Computed values

MS-PBEl gives a (001)-oriented surface of orthorhombic Ta-Nb-W compound Ta5NbW6 (No. 71) (t_film = 20.4 Å) a N(E) within ~0.2 eV of EF of 0.776 states/eV per atom.
SOGGA predicts that a (100)-oriented surface of orthorhombic Nb-Rh-Ni compound NbRhNi2 (No. 59) (t_film = 8.5 Å) has a work function Φ of 5.00 eV.
SevenNet-0 (machine-learned potential) predicts that orthorhombic Sn2Si3C4Ge (No. 44) (remark: doubtful: the cell is unstable against strain in DFT) has a bulk modulus B of 135 GPa.
r²SCAN gives a neutral H interstitial in BaMgAsH (P4/nmm) (32-atom cell) a net μ_spin per cell of 1 μ_B and a largest local spin magnetic moment μ_spin of 0.207 μ_B.
MACE-MPA-0 (machine-learned potential) gives a neutral Sc-on-Co antisite in tetragonal ScRh2CoB (scandium rhodium cobalt boride) (No. 123) (30-atom supercell, referenced to the pure elements) a formation enthalpy of -0.03 eV.
SOGGA gives an Al-on-Ga substitution in tetragonal Ta4GaP (tantalum gallium phosphide) (No. 124) (sublattice concentration 1/4) (remark: doubtful: it includes the strain energy of another functional's geometry) a substitution energy E_sub of 0.40 eV.
rSCAN predicts that a neutral F vacancy in PbB2O3F2 (P31m) (24-atom cell) has a net μ_spin per cell of 1 μ_B and a largest local spin magnetic moment μ_spin of 0.085 μ_B.
HSE predicts that orthorhombic Ta-Nb-Ru compound Ta3NbRu2 (No. 38) has a bulk modulus B of 254 GPa.
HISS predicts that a (010)-oriented surface of monoclinic Y2Cu2O5 (yttrium copper oxide) (No. 12) (t_film = 7.8 Å) (remark: doubtful: this k-mesh is coarse for a metal) has an E_vac − E_CBM of 4.42 eV.
HSE06+D3(BJ) gives orthorhombic Bi2TeO5 (No. 39) (remark: doubtful: it includes the strain energy of another functional's geometry) an E_f of -1.17 eV per atom.
r²SCAN gives a Tl-on-In substitution in monoclinic Ti-In compound Ti5In2 (No. 12) (sublattice concentration 1/8) a lattice constant a of 9.839 Å, a unit-cell edge length b of 3.894 Å, a lattice constant c of 6.688 Å, a mean dopant–neighbour distance over the 12 closest atoms of 2.981 Å and a change in average atomic volume of 0.133 %.
r²SCAN predicts that a (010)-oriented surface of monoclinic PbSnSSe (No. 8) (t_film = 6.3 Å) has an E_vac − E_CBM of 4.11 eV.
WC gives a Br-on-O substitution in magnesium metasilicate ilmenite (doped with 2.38% bromine) a net μ_spin per cell of 1 μ_B and a largest local spin magnetic moment μ_spin of 0.443 μ_B.
HSE03 predicts that Mn2TiS4 (C2/m) has a net spin moment of 1.16 Bohr magnetons per atom.
r²SCAN predicts that D022 TaPd3 (No. 139) has a N(E) within ~0.4 eV of EF of 0.367 states/eV per atom.
HSE gives trigonal SrInP (strontium indium phosphide) (No. 156) a calculated largest energy gap near the Fermi level of 0.919 eV and a calculated HOMO-LUMO gap of 0.919 eV.
r²SCAN+rVV10 gives a Cd-on-Ti substitution (site 1 of 2) in monoclinic La2Ti2SiO9 (No. 12) (sublattice concentration 1/4) a calculated largest energy gap near the Fermi level of 2.595 eV and a calculated HOMO-LUMO gap of 0.040 eV.
HSE gives a Pt-on-Pd substitution in cubic Pd2P (palladium phosphide) (No. 225) (sublattice concentration 1/16) a N(E) within ~0.4 eV of EF of 0.523 states/eV per atom.
HSE gives orthorhombic Sc-Pt-Ga compound ScPtGa (No. 62) (remark: doubtful: it includes the strain energy of another functional's geometry) an E_f of -1.23 eV per atom.
DFT-LDA predicts that an O-on-F substitution (2-fold site) in tetragonal AgBF5 (No. 85) (doped with 5% oxygen) has a N(E) within ~0.4 eV of EF of 0.258 states/eV per atom.
r²SCAN gives an Ag-on-Ir substitution (next to 7 Ir and 5 Ti) in monoclinic Ti-Ir compound TiIr2 (No. 12) (sublattice concentration 1/24) a N(E) within ~0.4 eV of EF of 0.569 states/eV per atom.
GGA-PBEsol predicts that a (10-10) surface slab of Sr-Ni-Cu compound Sr2NiCu (~7 Å thick, indexed on the ordered crystal's axes, outermost Cu replaced by Co) has a largest local spin magnetic moment μ_spin of 1.669 μ_B.
HSE predicts that a (110)-oriented surface of monoclinic Fe-Ir-Ni compound FeIr2Ni8 (No. 12) (t_film = 10.3 Å) has a N(E) within ~0.2 eV of EF of 0.281 states/eV per atom, a spin polarization ratio near the Fermi energy of -8.73 % and a largest local spin magnetic moment μ_spin of 3.437 μ_B.
HSE gives orthorhombic antimony oxysulfide (No. 36) a threshold energy for strong absorption (10 per micrometer) of 2.280 eV, a R at 589 nm of 35.19 %, a refractive index at 589 nm of 3.904, a k (589 nm) of 0.207, a refractive index at 193 nm of 1.445 and a k (193 nm) of 2.168. As measured, Sb2OS2 (kermesite, P-1) has a refractive index of 2.75 (at 589 nm, anisotropic crystal).
r²SCAN gives a (001)-oriented surface of tetragonal K2MgH4 (potassium magnesium hydride) (No. 139) (t_film = 13.4 Å) an E_vac − E_CBM of 0.35 eV.
WC predicts that a (110)-oriented surface of cubic Ti-Ir-Zn-Ga compound TiIrZnGa (No. 216) (t_film = 10.8 Å) has a work function Φ of 4.49 eV.
GGA-PBEsol gives a neutral interstitial O atom in hexagonal Ir-Co-Ni compound IrCo6Ni (No. 187) (24-site supercell) a N(E) within ~0.4 eV of EF of 1.085 states/eV per atom, a spin polarization ratio near the Fermi energy of -19.75 %, a net μ_spin per cell of 30.44 μ_B and a largest local spin magnetic moment μ_spin of 1.658 μ_B.
rVV10 predicts that trigonal Mn2NiO8 (manganese nickel oxide) (No. 147) has a lowest Γ-point phonon frequency excluding acoustic modes (imaginary reported as negative) of 90.66 cm-1.
GGA-PBEsol predicts that the (0001) surface of ilmenite-type ZnSnO3 (R-3) (4.7 Å film) has an ionization potential of 6.77 eV.
MS1 predicts that triclinic Ag4TeSeS6 (No. 1) has an electron band mass of 0.51 m_0.
GGA-PBEsol gives Al4P2BiAs (I-4) (remark: doubtful) a mean clamped-ion dielectric constant of 10.72 and a long-wavelength index of refraction (isotropic average) of 3.274.
GGA-PBEsol gives a neutral Hf vacancy (site 1 of 2) in orthorhombic TiHf2NbO8 (titanium hafnium niobium oxide) (No. 35) (24-atom supercell, referenced to the pure elements) a formation enthalpy of 9.87 eV.